Relaxed structures from a DFT study of CH2CHC adsorbed on Ir(100)

They can include metastable forms and reference structures, such as a clean host or a free molecule. Learned potentials proposed many of the starting structures, and made any amorphous part.

A slab (C3H3Ir80), relaxed in rev-vdW-DF2 with the first 48 atoms held:
86
Lattice="10.9144 0 0 0 10.9144 0 0 0 25" pbc="T T F"
Ir 0 0 6
Ir 2.729 0 6
Ir 5.457 0 6
Ir 8.186 0 6
Ir 0 2.729 6
Ir 2.729 2.729 6
Ir 5.457 2.729 6
Ir 8.186 2.729 6
Ir 0 5.457 6
Ir 2.729 5.457 6
Ir 5.457 5.457 6
Ir 8.186 5.457 6
Ir 0 8.186 6
Ir 2.729 8.186 6
Ir 5.457 8.186 6
Ir 8.186 8.186 6
Ir 1.364 1.364 7.929
Ir 4.093 1.364 7.929
Ir 6.822 1.364 7.929
Ir 9.55 1.364 7.929
Ir 1.364 4.093 7.929
Ir 4.093 4.093 7.929
Ir 6.822 4.093 7.929
Ir 9.55 4.093 7.929
Ir 1.364 6.822 7.929
Ir 4.093 6.822 7.929
Ir 6.822 6.822 7.929
Ir 9.55 6.822 7.929
Ir 1.364 9.55 7.929
Ir 4.093 9.55 7.929
Ir 6.822 9.55 7.929
Ir 9.55 9.55 7.929
Ir 0 0 9.859
Ir 2.729 0 9.859
Ir 5.457 0 9.859
Ir 8.186 0 9.859
Ir 0 2.729 9.859
Ir 2.729 2.729 9.859
Ir 5.457 2.729 9.859
Ir 8.186 2.729 9.859
Ir 0 5.457 9.859
Ir 2.729 5.457 9.859
Ir 5.457 5.457 9.859
Ir 8.186 5.457 9.859
Ir 0 8.186 9.859
Ir 2.729 8.186 9.859
Ir 5.457 8.186 9.859
Ir 8.186 8.186 9.859
Ir 4.098 1.349 11.819
Ir 1.381 1.379 11.84
Ir 6.833 1.354 11.813
Ir 9.563 1.365 11.815
Ir 1.369 4.105 11.829
Ir 4.102 4.078 11.81
Ir 6.822 4.096 11.834
Ir 9.549 4.096 11.824
Ir 1.346 6.838 11.794
Ir 4.089 6.823 11.812
Ir 6.82 6.816 11.818
Ir 9.543 6.817 11.817
Ir 4.092 9.541 11.818
Ir 6.826 9.534 11.811
Ir 9.554 9.546 11.811
Ir 1.363 9.555 11.815
Ir 0.003 -0.001 13.64
Ir 8.21 2.72 13.635
Ir 10.91 2.731 13.645
Ir 8.173 5.459 13.645
Ir 10.908 5.47 13.638
Ir 2.718 8.19 13.634
Ir 5.459 8.171 13.639
Ir 8.185 8.18 13.639
Ir 10.909 8.189 13.637
Ir 2.731 10.908 13.641
Ir 5.47 10.875 13.625
Ir 8.196 10.903 13.635
Ir 5.513 2.639 13.688
Ir 2.765 2.718 13.718
Ir 5.415 5.405 13.749
Ir 2.683 5.5 13.717
C 3.955 4.569 14.863
C 3.852 3.364 15.631
C 5.123 2.613 15.783
H 5.011 1.617 16.225
H 5.944 3.179 16.243
H 3.022 3.235 16.342

A slab (C3H3Ir80), relaxed in rev-vdW-DF2 with the first 48 atoms held:
86
Lattice="10.9144 0 0 0 10.9144 0 0 0 25" pbc="T T F"
Ir 0 0 6
Ir 2.729 0 6
Ir 5.457 0 6
Ir 8.186 0 6
Ir 0 2.729 6
Ir 2.729 2.729 6
Ir 5.457 2.729 6
Ir 8.186 2.729 6
Ir 0 5.457 6
Ir 2.729 5.457 6
Ir 5.457 5.457 6
Ir 8.186 5.457 6
Ir 0 8.186 6
Ir 2.729 8.186 6
Ir 5.457 8.186 6
Ir 8.186 8.186 6
Ir 1.364 1.364 7.929
Ir 4.093 1.364 7.929
Ir 6.822 1.364 7.929
Ir 9.55 1.364 7.929
Ir 1.364 4.093 7.929
Ir 4.093 4.093 7.929
Ir 6.822 4.093 7.929
Ir 9.55 4.093 7.929
Ir 1.364 6.822 7.929
Ir 4.093 6.822 7.929
Ir 6.822 6.822 7.929
Ir 9.55 6.822 7.929
Ir 1.364 9.55 7.929
Ir 4.093 9.55 7.929
Ir 6.822 9.55 7.929
Ir 9.55 9.55 7.929
Ir 0 0 9.859
Ir 2.729 0 9.859
Ir 5.457 0 9.859
Ir 8.186 0 9.859
Ir 0 2.729 9.859
Ir 2.729 2.729 9.859
Ir 5.457 2.729 9.859
Ir 8.186 2.729 9.859
Ir 0 5.457 9.859
Ir 2.729 5.457 9.859
Ir 5.457 5.457 9.859
Ir 8.186 5.457 9.859
Ir 0 8.186 9.859
Ir 2.729 8.186 9.859
Ir 5.457 8.186 9.859
Ir 8.186 8.186 9.859
Ir 4.092 1.348 11.819
Ir 1.367 1.364 11.811
Ir 6.804 1.381 11.841
Ir 9.544 1.363 11.81
Ir 1.369 4.104 11.822
Ir 4.098 4.071 11.825
Ir 6.82 4.104 11.83
Ir 9.549 4.097 11.822
Ir 1.362 6.823 11.812
Ir 4.093 6.822 11.811
Ir 6.835 6.834 11.798
Ir 9.556 6.818 11.815
Ir 1.362 9.54 11.812
Ir 4.093 9.541 11.816
Ir 9.552 9.547 11.81
Ir 6.824 9.551 11.811
Ir 8.211 2.729 13.632
Ir 10.903 2.722 13.629
Ir 0.005 5.462 13.643
Ir 8.183 5.471 13.639
Ir 2.725 8.179 13.639
Ir 5.465 8.182 13.632
Ir 8.191 8.187 13.637
Ir 10.912 8.184 13.637
Ir 2.72 10.893 13.632
Ir 5.457 10.885 13.634
Ir 8.192 10.905 13.637
Ir 10.911 10.91 13.636
Ir 2.664 2.668 13.656
Ir 2.729 5.431 13.748
Ir 5.471 5.484 13.721
Ir 5.505 2.656 13.785
C 4.127 4.601 14.867
C 4.275 3.386 15.61
C 5.592 2.861 15.912
H 3.388 2.883 16.034
H 6.376 3.582 16.155
H 5.633 1.927 16.476

A slab (C3H3Ir80), relaxed in rev-vdW-DF2 with the first 48 atoms held:
86
Lattice="10.9144 0 0 0 10.9144 0 0 0 25" pbc="T T F"
Ir 0 0 6
Ir 2.729 0 6
Ir 5.457 0 6
Ir 8.186 0 6
Ir 0 2.729 6
Ir 2.729 2.729 6
Ir 5.457 2.729 6
Ir 8.186 2.729 6
Ir 0 5.457 6
Ir 2.729 5.457 6
Ir 5.457 5.457 6
Ir 8.186 5.457 6
Ir 0 8.186 6
Ir 2.729 8.186 6
Ir 5.457 8.186 6
Ir 8.186 8.186 6
Ir 1.364 1.364 7.929
Ir 4.093 1.364 7.929
Ir 6.822 1.364 7.929
Ir 9.55 1.364 7.929
Ir 1.364 4.093 7.929
Ir 4.093 4.093 7.929
Ir 6.822 4.093 7.929
Ir 9.55 4.093 7.929
Ir 1.364 6.822 7.929
Ir 4.093 6.822 7.929
Ir 6.822 6.822 7.929
Ir 9.55 6.822 7.929
Ir 1.364 9.55 7.929
Ir 4.093 9.55 7.929
Ir 6.822 9.55 7.929
Ir 9.55 9.55 7.929
Ir 0 0 9.859
Ir 2.729 0 9.859
Ir 5.457 0 9.859
Ir 8.186 0 9.859
Ir 0 2.729 9.859
Ir 2.729 2.729 9.859
Ir 5.457 2.729 9.859
Ir 8.186 2.729 9.859
Ir 0 5.457 9.859
Ir 2.729 5.457 9.859
Ir 5.457 5.457 9.859
Ir 8.186 5.457 9.859
Ir 0 8.186 9.859
Ir 2.729 8.186 9.859
Ir 5.457 8.186 9.859
Ir 8.186 8.186 9.859
Ir 1.366 1.364 11.817
Ir 4.09 1.37 11.816
Ir 6.824 1.366 11.809
Ir 9.555 1.366 11.812
Ir 1.367 4.095 11.814
Ir 4.081 4.098 11.822
Ir 6.818 4.093 11.805
Ir 9.557 4.088 11.806
Ir 1.363 6.819 11.831
Ir 4.094 6.821 11.841
Ir 6.819 6.832 11.825
Ir 9.552 6.822 11.813
Ir 1.381 9.541 11.834
Ir 4.096 9.552 11.825
Ir 6.821 9.555 11.82
Ir 9.554 9.554 11.809
Ir 2.735 0.024 13.64
Ir 5.465 0.021 13.635
Ir 8.191 0.004 13.633
Ir 10.912 0.002 13.639
Ir 2.726 2.731 13.639
Ir 5.466 2.725 13.635
Ir 8.187 2.732 13.632
Ir 10.91 2.725 13.637
Ir 5.495 5.431 13.632
Ir 10.888 5.448 13.637
Ir 8.189 5.454 13.629
Ir 8.197 8.189 13.638
Ir 10.892 8.193 13.639
Ir 5.481 8.198 13.702
Ir 2.721 5.377 13.785
Ir 2.724 8.283 13.768
C 3.008 6.693 15.059
C 3.538 7.77 15.786
C 5.016 7.994 15.771
H 5.586 7.131 16.147
H 5.298 8.91 16.305
H 2.931 8.242 16.569
